{"compound": "hydroxylated α-cristobalite SiO2(101) (single silanols, 4.9 OH/nm²)", "system": "band of the O-H stretch of weakly hydrogen-bonded OH bonded to Si (one mode per cell) at the reacting site before the step Si-O-H* + HfCl4 → Si-O-HfCl3* + HCl (earlier: SiCl4 binds at O-H and loses Cl as HCl, then H2O replaces the grafted group's Cl with OH, releasing HCl (three times)), 1.6 nm² cell", "method": "r²SCAN+rVV10", "remark": "not checked against measurements", "IR band intensity per simulation cell (electric field along the surface normal) [km/mol]": 3.3}